Simulation summary

* Ru in P63/mmc, free-standing (0001) slab, 1.71 nm thick,, thickness: 8 atomic layers, top-side adsorbate: ordered N at 7.9 atoms/nm², temperature: 300 K, transport direction: [1-100]: PBEsol on rescaled r²SCAN geometries (remark: not checked against measurements) ballistic conductance per unit width 28.8 G₀/nm, ballistic conductance per unit cross-sectional area 1.32 ×10¹⁵ S/m², per-area ballistic conductance ratio (G/A)/(G/A)_bulk 0.928, conductivity ratio σ/σ_bulk assuming equal, constant relaxation times 0.650, ballistic conductance ratio G/G_clean (same crystallographic direction) 0.862
* Al3Ti in I4/mmm, free-standing (101) slab, 0.44 nm thick,, D022 structure, 5 atomic layers, both faces Al-terminated and cut 0.87 Å above the next Al layer, 300 K, current along [1-1-1]: r2SCAN meta-GGA (remark: not checked against measurements; magnetic here, unlike the bulk, perhaps spuriously; functionals differ widely on its moments) ballistic conductance per unit width 2.57 G₀/nm, ballistic conductance per unit cross-sectional area 0.457 ×10¹⁵ S/m², per-area ballistic conductance ratio (G/A)/(G/A)_bulk 0.886, conductivity ratio σ/σ_bulk assuming equal, constant relaxation times 0.927, G↑/(G↑ + G↓) in the ballistic limit (↑ = majority spin) 60 %
* Ir in Fm-3m, free-standing 1.78 nm thick (111) film, 8 atomic layers, with 7.8 O atoms/nm² adsorbed in an ordered layer on the top face, 300 K, current along [10-1]: r2SCAN meta-GGA (remark: not checked against measurements) width-normalized ballistic conductance at ΔEF = -0.2 eV 33.2 G₀/nm, width-normalized ballistic conductance at ΔEF = -0.1 eV 32.0 G₀/nm, width-normalized ballistic conductance at ΔEF = +0.1 eV 31.8 G₀/nm, width-normalized ballistic conductance at ΔEF = +0.2 eV 31.0 G₀/nm
* Al3Sc in Pm-3m, free-standing (111) slab, 0.71 nm thick,, thickness: 3 atomic layers, top-side adsorbate: ordered H at 3.5 atoms/nm², temperature: 300 K, transport direction: [1-21]: RPBE on rescaled r²SCAN geometries (remark: not checked against measurements) width-normalized ballistic conductance at ΔEF = -0.2 eV 4.25 G₀/nm, width-normalized ballistic conductance at ΔEF = -0.1 eV 3.60 G₀/nm, width-normalized ballistic conductance at ΔEF = +0.1 eV 3.36 G₀/nm, width-normalized ballistic conductance at ΔEF = +0.2 eV 4.35 G₀/nm
* RuAl in Pm-3m, free-standing (110) slab, 2.95 nm thick,, 14-atomic-layer film with current flowing along [1-10] at 300 K: RPBE on rescaled r²SCAN geometries (remark: not checked against measurements; functionals differ widely on its moments) ballistic conductance per unit width 35.1 G₀/nm, ballistic conductance per unit cross-sectional area 0.911 ×10¹⁵ S/m², per-area ballistic conductance ratio (G/A)/(G/A)_bulk 0.686, conductivity ratio σ/σ_bulk assuming equal, constant relaxation times 0.566
* Au in Fm-3m, free-standing (111) slab, 3.1 nm thick,, 13-atomic-layer film with current flowing along [10-1] at 300 K: PBEsol on rescaled r²SCAN geometries (remark: not checked against measurements) ballistic conductance per unit width 36.3 G₀/nm, ballistic conductance per unit cross-sectional area 0.919 ×10¹⁵ S/m², per-area ballistic conductance ratio (G/A)/(G/A)_bulk 1.00, conductivity ratio σ/σ_bulk assuming equal, constant relaxation times 0.947
* Mo3Al in Pm-3n, free-standing (111) slab, 0.75 nm thick,, 11 atomic layers, Al-terminated on both sides, T = 300 K, transport along [1-21]: PBEsol + non-self-consistent spin-orbit coupling on rescaled r²SCAN geometries (remark: not checked against measurements) width-normalized ballistic conductance at ΔEF = -0.2 eV 2.40 G₀/nm, width-normalized ballistic conductance at ΔEF = -0.1 eV 2.07 G₀/nm, width-normalized ballistic conductance at ΔEF = +0.1 eV 3.10 G₀/nm, width-normalized ballistic conductance at ΔEF = +0.2 eV 2.54 G₀/nm
* Al in Fm-3m, free-standing (110) slab, 0.42 nm thick,, 3-atomic-layer film with current flowing along [1-10] at 300 K: r2SCAN meta-GGA (remark: not checked against measurements) width-normalized ballistic conductance at ΔEF = -0.2 eV 8.36 G₀/nm, width-normalized ballistic conductance at ΔEF = -0.1 eV 8.77 G₀/nm, width-normalized ballistic conductance at ΔEF = +0.1 eV 9.22 G₀/nm, width-normalized ballistic conductance at ΔEF = +0.2 eV 9.27 G₀/nm
* WC in P-6m2, free-standing 0.73 nm thick (11-20) film, 5 atomic layers, 300 K, current along [0001]: RPBE on rescaled r²SCAN geometries (remark: not checked against measurements; functionals differ widely on its moments) width-normalized ballistic conductance at ΔEF = -0.2 eV 4.02 G₀/nm, width-normalized ballistic conductance at ΔEF = -0.1 eV 3.78 G₀/nm, width-normalized ballistic conductance at ΔEF = +0.1 eV 6.46 G₀/nm, width-normalized ballistic conductance at ΔEF = +0.2 eV 6.68 G₀/nm
* NbP in I41md, free-standing (112) slab, 1.09 nm thick,, 10 atomic layers thick, inequivalent surfaces, Nb termination on top, current in the [11-1] direction at 300 K: PBEsol + non-self-consistent spin-orbit coupling on rescaled r²SCAN geometries (remark: not checked against measurements; functionals differ widely on its moments) width-normalized ballistic conductance at ΔEF = -0.2 eV 3.15 G₀/nm, width-normalized ballistic conductance at ΔEF = -0.1 eV 2.92 G₀/nm, width-normalized ballistic conductance at ΔEF = +0.1 eV 2.77 G₀/nm, width-normalized ballistic conductance at ΔEF = +0.2 eV 3.42 G₀/nm
* CoSi2 in Fm-3m, free-standing 1.13 nm thick (110) film, 6 atomic layers, with 5 O atoms/nm² adsorbed in an ordered layer on the top face, 300 K, current along [1-10]: RPBE on rescaled r²SCAN geometries (remark: not checked against measurements) width-normalized ballistic conductance at ΔEF = -0.2 eV 10.2 G₀/nm, width-normalized ballistic conductance at ΔEF = -0.1 eV 9.57 G₀/nm, width-normalized ballistic conductance at ΔEF = +0.1 eV 7.96 G₀/nm, width-normalized ballistic conductance at ΔEF = +0.2 eV 8.49 G₀/nm
* TaAs in I41md, free-standing 1.21 nm thick (100) film, 7 atomic layers, 300 K, current along [001]: r2SCAN meta-GGA (remark: not checked against measurements; magnetic here, unlike the bulk, perhaps spuriously; functionals differ widely on its moments) ballistic conductance per unit width 1.59 G₀/nm, ballistic conductance per unit cross-sectional area 0.102 ×10¹⁵ S/m², per-area ballistic conductance ratio (G/A)/(G/A)_bulk 5.52, conductivity ratio σ/σ_bulk assuming equal, constant relaxation times 3.42, G↑/(G↑ + G↓) in the ballistic limit (↑ = majority spin) 51 %